1. baddeleyite-type HfO2, defect pair of scandium at the hafnium position and zirconium at the hafnium position, charge +1, spin 1, about C1 symmetry, nucleus: Sc with 7 O at 2.11 to 2.21 Å, part of the defect, 2.16 Å from the atom with the most spin: DD-PBE0 on HSE06 geometries (remark: not checked against measurements; the sign means little, as η is near 1) C_Q(⁴⁵Sc) 9.48 MHz
2. 4H-SiC (P6_3mc, No. 186), defect pair of gallium at the silicon position and scandium at the silicon position, 4H polytype, charge -1, spin 1/2, on the hexagonal site of Si and the quasi-cubic site of Si, about Cs symmetry, nucleus: Sc with 4 C at 2.10 to 2.17 Å, part of the defect, 2.12 Å from the atom with the most spin: HSE06 hybrid DFT (remark: not checked against measurements) C_Q(⁴⁵Sc) 11.3 MHz, quadrupolar asymmetry parameter η_Q 0.80
3. HfZrO4 (Pc, No. 7), defect pair of scandium at the hafnium position and hydrogen in an interstitial position, polar orthorhombic phase, Hf and Zr in alternate (001) planes, charge +1, spin 1/2, about C1 symmetry, nucleus: Sc with 7 O at 2.05 to 2.32 Å and 1 H at 2.28 Å, part of the defect, 2.15 Å from the atom with the most spin: r2SCAN on HSE06 geometries (remark: not checked against measurements) C_Q(⁴⁵Sc) -16.5 MHz
4. wurtzite AlN (P63mc), O on N's site next to Sc on Al's site, charge 0, spin 1/2, about C1 symmetry, nucleus: Sc with 3 N at 2.02 to 2.13 Å and 1 O at 2.14 Å, part of the defect and with the most spin: r2SCAN on HSE06 geometries (remark: not checked against measurements) C_Q(⁴⁵Sc) 21.9 MHz